First-principles data

CH$_3$OH on EtCp-precovered Ru(0001) (1.9 EtCp/nm²), 1.59 nm² cell by rev-vdW-DF2 (remark: this method missed its lab check on clean surfaces; the clean surface's cell may differ in width; it binds differently on the clean surface) -> adsorption energy relative to that on the clean surface (positive = destabilized) 0.21 eV
Si (silicon), substitutional As impurity ($\mathrm{As_{Si}}$), charge +1, no free-carrier scattering, 1e20 defects/cm³ by HSE06 (partly with r²SCAN force constants) + T-matrix and Boltzmann transport (remark: the same calculation in r2SCAN missed its lab check on dopants that give free carriers) -> relative reduction in κ$_{ph}$ (300 K) 39 %, defect contribution to the thermal resistivity at 300 K 3.6 m K/kW
amorphous In-Zn oxide (In:Zn = 1:3), Zn atom (bonded to 4 O; 2.77 Å from the defect) at an O vacancy holding two H (charge 0; as two H on metals; the missing O was bonded to 2 In and 2 Zn; nearest metals Zn at 1.9 Å, Zn at 2.3 Å, In at 2.4 Å, In at 2.6 Å and Zn at 2.7 Å) by DFT-r2SCAN (remark: not checked against measurements; a learned potential made the glass; includes a lasting rearrangement of the glass; with the core hole its sign may differ) -> initial-state Zn 1s core-level shift (CLS) from the mean Zn binding energy in the defect-free film -0.21 eV, initial-state chemical shift of the Zn 1s XPS binding energy from the same atom's defect-free value 0.00 eV
a-HfO$_2$ with a surface OH coverage of 6.7 per nm², reaction O-[C4H12NSi]* + HfCpCl3 → O-Hf(C5H5)Cl2* + [C4H12NSi]Cl (HfCpCl3 = trichloro(cyclopentadienyl)hafnium) at a full inhibitor layer of bis(dimethylamino)dimethylsilane (bound by SiMe2(NMe2)2 + H* → SiC4H12N* + C2H7N; 1.7 per nm²), less one molecule per cell,, 1.19 nm² cell, gas at 10 Pa by transition-state theory on ωB97M-V//r²SCAN+rVV10 (remark: not checked against measurements; one patch of a glass that a learned potential made; with estimated vibrations) -> log10 of the forward rate constant from the adsorbed state (s⁻¹) at 250 °C -11.0
methylated amorphous SiO2 (a model of SiOCH), with 2.8 Si-CH3 and 1.4 OH per nm², reaction O-H* + HfCpCl3 → O-Hf(C5H5)Cl2* + HCl (HfCpCl3 = trichloro(cyclopentadienyl)hafnium), 1.45 nm² cell, gas at 10 Pa by transition-state theory on rev-vdW-DF2//r²SCAN+rVV10 (remark: this method missed its lab check on sticking probabilities; one patch of a glass that a learned potential made; the slab may have a lower form) -> log10(net TOF / s⁻¹) at 150 °C, without competing reactions 1.4, log10(net TOF / s⁻¹) at 250 °C, without competing reactions 0.8, log10(net TOF / s⁻¹) at 350 °C, without competing reactions 0.3, log10(net TOF / s⁻¹) at 450 °C, without competing reactions 0.1
a-InGaZnO$_4$ with a surface OH coverage of 6.9 per nm², reaction [C4H9S]* + Hf(NMe2)4 → NMe2* + [C4H9S]Hf(NMe2)3 (Hf(NMe2)4 = tetrakis(dimethylamido)hafnium) at a full inhibitor layer of butanethiol (bound by BuSH + OH* → C4H9S* + H2O; 5.2 per nm²), 1.16 nm² cell by HSE06-D3(BJ)//r²SCAN+rVV10 (remark: not checked against measurements; one patch of a glass that a learned potential made; the separated products may be too high; the slab has a lower form) -> reaction energy between isolated reactants and isolated products 1.20 eV
free-standing TiO$_2$(001) thin film (rutile, P42/mnm, 5 cation layers), bare by r²SCAN+rVV10 (remark: not checked against measurements; the k-mesh can miss a band edge) -> IP (average of both sides) 6.14 eV, electron affinity averaged over both surfaces 3.91 eV, calculated VBM–CBM gap (counting any surface states) 2.23 eV
gaseous Ga(OAc)3⁻, doublet, rearranged, anion of: tris(acetato)gallium by ωB97X-D3(BJ) -> q$_{Hirshfeld}$(Ga) 0.41 e, integrated spin density on the Ga atom (Hirshfeld partitioning) 0.72
4H-SiC (space group P63mc), As on Si's site next to interstitial H, 4H polytype, charge +1, spin 1/2, on the quasi-cubic site of Si, about Cs symmetry, nucleus: Si with 4 C at 1.87 Å and 1 H at 1.94 Å, 3.26 Å from the atom with the most spin by DD-PBE0 on HSE06 geometries (remark: this charge is never the stable one) -> spin density integrated over the atom's Voronoi cell 0.022 electrons
adsorbate-free Mo (110) facet, N atom (in H3N2; bonded to H and N, and to 2 Mo of the surface) of the adsorbed product of the step N2H4 → NHNH2* + H* (N2H4 dissociates at a bond to H), coverage 0.89 per nm² by r²SCAN+rVV10 (remark: the product may have lower forms) -> N-H bond distance 1.02 Å, bond length d(N-N) 1.45 Å, distance from N to the nearest surface Mo atom 2.13 Å, d$_{max}$(N–Mo_surf) 2.21 Å, height above the topmost non-hydrogen atom of the adsorbate-free surface 1.7 Å
tetragonal tungsten disilicide by r²SCAN+SOC (remark: not checked against measurements) -> squared Drude plasma frequency (ħω_p)² along a 6.55 eV², squared Drude plasma frequency (ħω_p)² along c 8.02 eV²
Ti-doped t-Hf$_{0.5}$Zr$_{0.5}$O$_2$ (P42/nmc, 9.38% Ti on cation sites), stress-free, one quasi-random Zr15Hf14Ti3O64 cell by r²SCAN+rVV10 (remark: this method missed its lab check; the tetragonal cell is distorted, and is tetragonal only on average) -> average clamped static dielectric constant 44.8, smallest principal static relative permittivity, strain-clamped 18.2, middle eigenvalue of the static dielectric tensor at fixed strain 50.8, highest principal static k value at fixed strain 65.6